Simulation summary

Crystal, Symmetry, measured, Method, Result
Sc3ZrO, R3m, -, r2SCAN, ρ 4.24 g/cm³; signed distance to the hull of all other phases (positive above) 71 meV/atom; cohesive energy 5.34 eV atom⁻¹; N(EF) 0.79 per eV per atom
CaNdAlO4, I4mm, "CaNdAlO4 (K2NiF4 type, I4/mmm): density = 5.52 g/cm³", r2SCAN, ρ 5.56 g/cm³; signed distance to the hull of all other phases (positive above) 12 meV/atom
BaPtIn2, Cmcm, -, r2SCAN, ρ 8.61 g/cm³; signed distance to the hull of all other phases (positive above) -21 meV/atom; cohesive energy 3.91 eV atom⁻¹; N(EF) 0.41 per eV per atom
Sr3Ga2P4, C2/c, "density = 3.931 g/cm³ (monoclinic, single crystal, 200 K, X-ray density)", r²SCAN+rVV10, ρ 3.94 g/cm³; signed distance to the hull of all other phases (positive above) -15 meV/atom; cohesive energy 3.96 eV atom⁻¹
MgNi2Ge2, I4/mmm, -, r2SCAN, ρ 6.31 g/cm³; signed distance to the hull of all other phases (positive above) 101 meV/atom; cohesive energy 3.98 eV atom⁻¹; N(EF) 0.52 per eV per atom
Tm-123, Pmmm, -, r2SCAN, ρ 7.29 g/cm³; signed distance to the hull of all other phases (positive above) 14 meV/atom; N(EF) 0.19 per eV per atom
CdGaON, Pca21, -, r²SCAN+rVV10, ρ 6.62 g/cm³; signed distance to the hull of all other phases (positive above) 49 meV/atom; cohesive energy 3.98 eV atom⁻¹
MgHg4S5, I-4, -, r²SCAN+rVV10, ρ 6.58 g/cm³; signed distance to the hull of all other phases (positive above) 51 meV/atom; cohesive energy 2.50 eV atom⁻¹
orthorhombic beryllium silicon nitride, Pna21, "density = 3.24 g/cm³ (298 K, X-ray)", r2SCAN, ρ 3.24 g/cm³; signed distance to the hull of all other phases (positive above) -143 meV/atom; cohesive energy 5.91 eV atom⁻¹
Mn5Fe3, Cmmm, -, r2SCAN, ρ 7.25 g/cm³; signed distance to the hull of all other phases (positive above) 71 meV/atom; cohesive energy 3.70 eV atom⁻¹; N(EF) 0.54 per eV per atom
Mg2VN3, Cmc21, -, r2SCAN, ρ 3.27 g/cm³; signed distance to the hull of all other phases (positive above) -113 meV/atom; cohesive energy 4.90 eV atom⁻¹
Cu2WTe4, I-42m, -, r²SCAN+rVV10, ρ 7.01 g/cm³; signed distance to the hull of all other phases (positive above) 34 meV/atom; cohesive energy 3.87 eV atom⁻¹
Ba4InBi4, P-43n, -, r2SCAN, ρ 6.35 g/cm³; signed distance to the hull of all other phases (positive above) 34 meV/atom; cohesive energy 3.17 eV atom⁻¹; N(EF) 0.62 per eV per atom
Er3Tl, Pnma, -, r2SCAN, ρ 9.76 g/cm³; signed distance to the hull of all other phases (positive above) 86 meV/atom; N(EF) 0.57 per eV per atom
TaV3, Fm-3m, -, PBEsol, ρ 9.77 g/cm³; signed distance to the hull of all other phases (positive above) 139 meV/atom; N(EF) 1.72 per eV per atom
Ga4Se3S2, C2/m, -, r²SCAN+rVV10, ρ 5.36 g/cm³; signed distance to the hull of all other phases (positive above) 196 meV/atom; cohesive energy 3.47 eV atom⁻¹; N(EF) 0.18 per eV per atom